DFT results

formula & space group & system & theory & remark & result \\
\hline
Mg$_{4}$NiRhFe$_{2}$Sb$_{4}$ & I222, no. 23 & - & PBEsol+DMFT & - & maximum dynamically screened moment of a d shell in the paramagnetic state 1.476 Bohr magnetons; maximum instantaneous local moment of a d shell 2.112 Bohr magnetons; QP mass enhancement 2.401 \\
HfFe$_{2}$Al & P4/mmm, no. 123 & ordered P4/mmm structure with 67% unlike-atom pairs & PBEsol+DMFT & - & maximum dynamically screened moment of a d shell in the paramagnetic state 0.423 Bohr magnetons; maximum instantaneous local moment of a d shell 1.702 Bohr magnetons; QP mass enhancement 1.573 \\
LuNb$_{2}$Al$_{4}$ & I4/mmm, no. 139 & - & PBEsol+DMFT & - & maximum dynamically screened moment of a d shell in the paramagnetic state 0.108 Bohr magnetons; maximum instantaneous local moment of a d shell 1.754 Bohr magnetons; QP mass enhancement 1.074 \\
Ba2FeCoO6 & Fm-3m & - & PBEsol+DMFT & - & maximum dynamically screened moment of a d shell in the paramagnetic state 3.301 Bohr magnetons; maximum instantaneous local moment of a d shell 3.522 Bohr magnetons \\
ZrFeCo$_{4}$ & F$\bar{4}$3m, no. 216 & -3.6% isotropic strain within the (001) plane & PBEsol+DMFT & - & maximum dynamically screened moment of a d shell in the paramagnetic state 2.499 Bohr magnetons; maximum instantaneous local moment of a d shell 2.723 Bohr magnetons \\
HgCoC$_{4}$N$_{4}$Se$_{4}$ & I$\bar{4}$, no. 82 & -0.8% isotropic strain within the (001) plane & PBEsol+DMFT & - & maximum dynamically screened moment of a d shell in the paramagnetic state 2.783 Bohr magnetons; maximum instantaneous local moment of a d shell 2.836 Bohr magnetons \\
BaFe2As4O14 & C2/c & - & PBEsol+DMFT & not the ground state & maximum dynamically screened moment of a d shell in the paramagnetic state 4.722 Bohr magnetons; maximum instantaneous local moment of a d shell 4.749 Bohr magnetons \\
Mn$_{3}$Ir$_{4}$Ga & Pmmm, no. 47 & - & PBEsol+DMFT & - & maximum dynamically screened moment of a d shell in the paramagnetic state 2.836 Bohr magnetons; maximum instantaneous local moment of a d shell 3.190 Bohr magnetons \\
SrNiSeO$_{6}$ & P312, no. 149 & same cell size and shape as SrNiTeO$_{6}$ & PBEsol+DMFT & - & maximum dynamically screened moment of a d shell in the paramagnetic state 0.000 Bohr magnetons; maximum instantaneous local moment of a d shell 1.196 Bohr magnetons \\
CrCoCuIn & P4/nmm, no. 129 & - & PBEsol+DMFT & - & maximum dynamically screened moment of a d shell in the paramagnetic state 3.542 Bohr magnetons; maximum instantaneous local moment of a d shell 3.785 Bohr magnetons \\
Ni$_{2}$Ag$_{3}$Cu$_{2}$ & C2/m, no. 12 & - & PBEsol+DMFT & - & maximum dynamically screened moment of a d shell in the paramagnetic state 0.265 Bohr magnetons; maximum instantaneous local moment of a d shell 0.980 Bohr magnetons; QP mass enhancement 1.813 \\
Re5Fe & Cmmm & - & PBEsol+DMFT & - & maximum dynamically screened moment of a d shell in the paramagnetic state 0.815 Bohr magnetons; maximum instantaneous local moment of a d shell 1.962 Bohr magnetons; QP mass enhancement 1.394 \\